{"formula": "Fe2PtPdNi4", "sg": "P4/mmm", "xc": "SevenNet-0 (machine-learned potential)", "compression modulus [GPa]": 130}
{"formula": "ReFe2Si3", "sg": "Cmmm", "xc": "DFT-HSE06", "magnetic moment per atom [μ_B/atom]": 0.84}